Simulation summary

Crystal  Space group  Case  Method  Result
Ir2CuZn  P4mm  (110) surface, 7.7 Å film  DFT (r2SCAN)  mean nearest-neighbour (NN) spacing 2.552 Å; separation of the film's two opposite outermost atomic planes 6.011 Å; separation of the closest pair of atoms 2.489 Å
Cs2OsCl6  Fm-3m  -  MACE-MPA-0 (machine-learned potential)  bulk modulus K 8 GPa